Computed values

Q: What does r2SCAN give for triclinic Ag₄F₄K₃N₄NaO₁₂ [P1]?
A: The theoretical density is 3.70 g/cm3, the decomposition energy (negative if stable) is 26 meV atom⁻¹ and the E_coh per atom is 3.62 eV/atom.

Q: What does r2SCAN give for rhombohedral CdK₄P₂ [R3̄m]?
A: The theoretical density is 2.18 g/cm3, the decomposition energy (negative if stable) is -69 meV atom⁻¹ and the E_coh per atom is 2.09 eV/atom.

Q: What does r2SCAN give for rhombohedral CMoV [R3̄m]?
A: The theoretical density is 7.55 g/cm3, the decomposition energy (negative if stable) is 183 meV atom⁻¹, the E_coh per atom is 6.22 eV/atom and the D(EF) is 0.75 per eV per atom.

Q: What does r2SCAN+rVV10 give for monoclinic CrN₅P₂ [C2/m]?
A: The theoretical density is 3.16 g/cm3, the decomposition energy (negative if stable) is 168 meV atom⁻¹ and the E_coh per atom is 4.73 eV/atom.

Q: What does r2SCAN give for tetragonal Cu₂NiW [P4/nmm]?
A: The theoretical density is 12.43 g/cm3, the decomposition energy (negative if stable) is 164 meV atom⁻¹, the E_coh per atom is 4.96 eV/atom and the D(EF) is 0.61 per eV per atom.

Task: estimate the r2SCAN result for tetragonal InN₃Ti₃ [P4/mmm].
Answer: theoretical density 6.00 g/cm3, decomposition energy (negative if stable) 23 meV atom⁻¹, E_coh per atom 6.04 eV/atom and D(EF) 0.41 per eV per atom

Task: estimate the r2SCAN+rVV10 result for monoclinic BeMgSe₂ [P2/m].
Answer: theoretical density 4.15 g/cm3, decomposition energy (negative if stable) 162 meV atom⁻¹ and E_coh per atom 3.82 eV/atom

Task: estimate the r2SCAN result for tetragonal GaV [P4/mmm].
Answer: theoretical density 7.16 g/cm3, decomposition energy (negative if stable) 31 meV atom⁻¹, E_coh per atom 4.03 eV/atom and D(EF) 0.60 per eV per atom

Task: estimate the r2SCAN result for monoclinic Hf₅Mn₁₁Nb₂Zr [Pm].
Answer: theoretical density 9.48 g/cm3, decomposition energy (negative if stable) 33 meV atom⁻¹, E_coh per atom 4.65 eV/atom and D(EF) 0.69 per eV per atom

Task: estimate the r2SCAN+rVV10 result for orthorhombic GaO₆SbTi [Pbcn].
Answer: theoretical density 5.94 g/cm3, decomposition energy (negative if stable) 10 meV atom⁻¹ and E_coh per atom 5.46 eV/atom

Task: estimate the r2SCAN result for Ga5Ge2 [P21/c].
Answer: theoretical density 5.12 g/cm3, decomposition energy (negative if stable) 16 meV atom⁻¹ and E_coh per atom 3.12 eV/atom

Task: estimate the r2SCAN+rVV10 result for monoclinic S₄Sb₃ [C2/m].
Answer: theoretical density 4.36 g/cm3, decomposition energy (negative if stable) 87 meV atom⁻¹, E_coh per atom 3.17 eV/atom and D(EF) 0.10 per eV per atom

Q: What does r2SCAN+rVV10 give for tetragonal CoMn₂S₃ [P4̄m2]?
A: The theoretical density is 3.71 g/cm3, the decomposition energy (negative if stable) is 13 meV atom⁻¹ and the E_coh per atom is 4.41 eV/atom.

Q: What does r2SCAN give for monoclinic BiLi₅O [P2₁/c]?
A: The theoretical density is 3.55 g/cm3, the decomposition energy (negative if stable) is 77 meV atom⁻¹ and the E_coh per atom is 2.99 eV/atom.

Q: What does r2SCAN give for trigonal BaGe₂ [P3̄m1]?
A: The theoretical density is 5.60 g/cm3, the E_coh per atom is 3.87 eV/atom and the D(EF) is 0.097 per eV per atom.
In the lab, BaGe2 (orthorhombic BaSi2 type, Pnma) shows a density of 5.14 g/cm³.

Q: What does r2SCAN give for tetragonal AsCa₂S₂Sc [I4/mmm]?
A: The theoretical density is 3.30 g/cm3 and the E_coh per atom is 4.93 eV/atom.